Compound  Symmetry  Case  Method  Remark  Cleavage energy Ecl [J m-2]
SnSSe  P3m1  sheet, layer number N = 1  PET-OMAD-S+D3(BJ) (machine-learned potential)  -  0.54
4H-SnSe₂  -  sheet, 3-layer  CHGNet 0.3.0+D3(BJ) (machine-learned potential)  -  0.40
CoSO  P3m1  sheet, 3-layer  PBE+D3(BJ)  -  0.63
FeOCl-type ZrNBr  -  sheet, layer number N = 1  MACE-MPA-0+D3(BJ) (machine-learned potential)  -  0.21
AuSbS₂  P4mm  sheet, 2-layer  PBE+D3(BJ)  -  0.68
CrOBr  Pmmn  sheet, layer number N = 1  DFT-LDA  -  0.16
In₆Te₃Se₂S  Cm  sheet, 2-layer  PET-OMat-S+D3(BJ) (machine-learned potential)  -  0.31
WSSe  R3m  sheet, 4 layers  PET-MAD-S 1.6+D3(BJ) (machine-learned potential)  -  0.53
HfSn₂S₄Se₂  Cm  sheet, 2-layer  PBE+D3(BJ)  -  0.35
ordered PdTe₀.₅Se₁.₅  P2₁  sheet, layer number N = 1  optB88-vdW  doubtful: it includes the strain energy of another functional's geometry  0.47
NbSe₂ (niobium selenide)  P6₃/mmc  sheet, 3-layer  PBE+D3(BJ)  -  0.68
GeAsSe  Pnna  sheet, 3-layer  PBE+D3(BJ)  -  0.38
TiSnSe₄ (titanium tin selenide)  P2/m  sheet, layer number N = 1  DFT-LDA  -  0.23
3R-TaS₂  R3m  sheet, 3-layer  PBE+D3(BJ)  -  0.57
Sb₂OTe₂  C2/m  sheet, 2-layer  SevenNet-l3i5+D3(BJ) (machine-learned potential)  -  0.49
BiSb₃S₃Te₃  Cm  sheet, 2-layer  PBE+D3(BJ)  -  0.50